With GAM, we obtain for LiRh2Mg (space group Fm-3m) a mean atomic volume of 14.6 A^3/atom.
With BEEF-vdW, we obtain for FrBe2BO3F2 (space group R32) a Debye temperature derived from elastic moduli of 381.0 K.
With HSE06, we obtain for Ti2TaAl3 (space group Cmmm) a mean density of states in a window of roughly ±0.2 eV centred on EF of 0.498 states/eV per atom.
Calculations on Fe2NiRu5 (space group I4/mmm) with r2SCAN yield an E_form of 0.32 eV/atom.
With r2SCAN, we obtain for Cr4PtGaS8 (space group F-43m) a mean density of states in a window of roughly ±0.4 eV centred on EF of 0.396 states/eV per atom, a spin polarisation in the vicinity of the Fermi level of 44.62 % and a max. atomic spin moment ms of 2.862 μB.
With LDA, we obtain for RbCdTlCl6 (space group P312) (remark: doubtful: it relaxed to a cell whose proportions differ from the given one's by over 8%) a mean atomic volume of 29.5 A^3/atom.
With r2SCAN, we obtain for TiIr7 (space group Fm-3m) (biaxially strained by +2% in the (001) plane) (remark: without LO-TO splitting) a maximum zone-center phonon frequency (no LO-TO splitting) of 201 1/cm.
Calculations on KRhTe2 (space group P-3m1) with revM06 yield a calculated smallest valence-to-conduction band gap at the same k-point of 2.806 eV.